We ran r²SCAN+D3(BJ)-ATM+SOC on the point defect $\mathrm{v_{N}}^{×}$ in tetragonal CuBaN (space group P4$_{2}$/mmc) (vs. pure elements, 24 atoms/cell) and found that its energy of formation is 1.98 eV.
When a neutral S vacancy (next to 2 Mo and 1 Ta) in ZrTa2MoS8 (space group Pmm2) (24-atom cell, from the pure elements) is calculated with r²SCAN+rVV10, the energy of formation is 3.27 eV.
When a neutral O interstitial in Ba2VPO7 (space group Cm) (33-atom cell, from the pure elements) is calculated with GGA-PBEsol, the energy of formation is 0.52 eV.
We ran r²SCAN on a neutral Zr vacancy (site 2 of 2) in Zr3Pd4Sb4 (space group I-42m) (33-atom cell, from the pure elements) and found that its energy of formation is 3.89 eV.
We ran MACE-MPA-0 (machine-learned potential) on the point defect $\mathrm{v_{Te}}^{×}$ in antiperovskite Na$_{3}$TeH (vs. pure elements, 40 atoms/cell) and found that its energy of formation is 3.84 eV.
When the point defect $\mathrm{B_{i}}^{×}$ in trigonal Cu$_{4}$Ba$_{3}$P$_{4}$ (space group P$\bar{3}$m1) (vs. pure elements, 33 atoms/cell) is calculated with HSE (remark: doubtful: it includes the strain energy of another functional's geometry), the energy of formation is -0.48 eV.
When the point defect $\mathrm{Ca_{Pt}}^{×}$ (5-fold site) in tetragonal Al$_{4}$CuPt$_{3}$Ca$_{2}$ (space group P$\bar{4}$m2) (vs. pure elements, 30 atoms/cell) is calculated with vdW-DF3-opt1 (remark: doubtful: it includes the strain energy of another functional's geometry), the energy of formation is 3.97 eV.
When the point defect $\mathrm{Pt_{Co}}^{×}$ in rhombohedral AlPtCoTi (space group R3m) (vs. pure elements, 32 atoms/cell) is calculated with HSE (remark: doubtful: it includes the strain energy of another functional's geometry), the energy of formation is 0.53 eV.
When the point defect $\mathrm{He_{i}}^{×}$ in tetragonal In$_{12}$MgCa$_{3}$ (space group P4/mmm) (vs. pure elements, 32 atoms/cell) is calculated with optPBE-vdW (remark: doubtful: it includes the strain energy of another functional's geometry), the energy of formation is 1.90 eV.
We ran HSE on the point defect $\mathrm{v_{Zn}}^{×}$ (5-fold site) in monoclinic Al$_{2}$Zn$_{9}$Sc$_{3}$ (space group C2/m) (vs. pure elements, 28 atoms/cell) (remark: doubtful: it includes the strain energy of another functional's geometry) and found that its energy of formation is 1.12 eV.
We ran r²SCAN on the point defect $\mathrm{v_{Al}}^{×}$ in tetragonal Al$_{2}$TaTi (space group P4/mmm) (vs. pure elements, 32 atoms/cell) and found that its energy of formation is 3.14 eV.
We ran HSE on a neutral Al vacancy (next to 2 Al and 3 Ni) in Y3NiAl3 (space group P-1) (28-atom cell, from the pure elements) (remark: doubtful: it includes the strain energy of another functional's geometry) and found that its energy of formation is 2.14 eV.